Ta4RuCo4Ni (P4/mmm) / PET-OMat-S (machine-learned potential) / volume 14.0 Å³/atom
CaCoNiSiGe (P4mm, No. 99) / MACE-MPA-0 (machine-learned potential) / volume 15.9 Å³/atom
Gd₂Au₂In (P4/mbm, No. 127) / HSE12s / volume 24.4 Å³/atom
Nb₃W₄Mo (I4/mmm, No. 139), I4/mmm site ordering, fraction of unlike pairs = 50% / DFT (PBEsol) / volume 16.2 Å³/atom